With r²SCAN, we obtain for a Ga atom (with a share of the trapped electrons; neighbours O at 1.86, 1.89 and 1.96 Å; nearest metal Ga at 2.49 Å; 1.52 Å from the defect) at an O vacancy (charge 0; the missing O was bonded to 3 Ga; nearest metals Ga at 1.5 Å, Ga at 1.7 Å, Ga at 2.4 Å, Ga at 3.1 Å and Ga at 3.4 Å) in amorphous Ga-Zn oxide (Ga:Zn = 5:1) (remark: a learned potential made the glass) a gain of s electrons in the atom's sphere (relative to the same atom without the defect) of 0.07.
With LAK on r2SCAN geometries, we obtain for BAs (space group F-43m) doped with Sn to 2.3×10²¹ cm⁻³ (6.25% substitution of B) (neutral dopants in a periodic supercell, undoped r2SCAN lattice parameters, without SOC) (remark: the same calculation in HSE06 missed its lab check) an optical effective mass of the electrons of 0.427 m_e and a unscreened plasma energy of 2.72 eV.
Calculations on an O atom (bonded to 2 In, 1 Ga and 1 Zn; 2.87 Å from the defect) at interstitial H (charge +1; as a hydroxyl; nearest metals Ga at 2.3 Å, Ga at 2.6 Å, In at 2.7 Å, Ga at 2.8 Å and In at 3.0 Å) in amorphous In-Ga-Zn oxide (In:Ga:Zn = 1:2:1) with HSE06 on r2SCAN geometries (remark: such values missed their lab check; a learned potential made the glass) yield a quadrupole coupling C_Q of ¹⁷O of -3.63 MHz.
Calculations on the band of the antisymmetric C-H stretch of CH3 bonded to In (4 modes per cell) at the reacting site after the step O-SiMe3* + InMe3 → O-InMe2* + SiMe4 (earlier: SiMe3(NMe2) binds at O-H and loses NMe2 as HNMe2) on low-cristobalite SiO2(101) (single-silanol coverage: 4.9 nm⁻²) (cell area 1.6 nm²) with rev-vdW-DF2 (remark: such values missed their lab check in r2SCAN+rVV10; the product may have lower forms) yield a harmonic wavenumber (intensity-weighted mean) of 3053 cm-1.
Calculations on the reaction Ga* + NH3(g) → Ga(NH3)* at the added Ga atom (originally bonded to 6 F) on GaF3(01-12) with a single extra GaF3 formula unit (2.01 nm² surface cell) with RPBE//r2SCAN+rVV10 (remark: not checked against measurements) yield a reaction energy of the ligand's uptake of -1.59 eV.
With optB88-vdW on rev-vdW-DF2 geometries, we obtain for an ordered monolayer of the carboxylic acid C5H10O2 (R-COOH → RCOO* + H*, R = butyl, H* on a surface anion) on pristine m-ZrO2(001) (1-molecule cell, 3.73 molecules/nm²) (remark: this kind of calculation missed its lab check; such changes were mostly too negative; the surface may rebuild to a lower form; includes a rearrangement of the surface) a change in work function on coating (the step in the vacuum level, with no band bending) of -1.53 eV.
Calculations on Ti–N bond cleavage in TiF3-NH2 (a cluster model of an oxidized titanium nitride surface) by H3PO4 in aqueous solution (1 M etchant, 3 more waters treated explicitly, bond from the metal to the incoming group forms first) with LC-ωPBE-D3(BJ)/SMD//B3LYP-D4 (remark: this method missed its lab check; the metal has fewer neighbors than in many solids, so may react far more easily than its film; the metal may hold too few waters; ωB97M-V's barriers on metals are below measured ones) yield a Gibbs energy barrier at 25 °C (largest rise from the reactants or any minimum reached first) of 50.6 kJ/mol and a log10 of the Eyring rate per bond in s⁻¹ (25 °C, 1 mol/L of etchant) of 3.9.
With HSE, we obtain for Sn on Si's site in Si2CN4 (space group Aea2) a distance from the Sn atom to its nearest neighbour, N (charge 0) of 1.97 Å, a displacement of the Sn atom from the lattice site (charge 0) of 0.24 Å, a distance from the Sn atom to its nearest neighbour, N (charge -2) of 2.17 Å and a displacement of the Sn atom from the lattice site (charge -2) of 0.79 Å.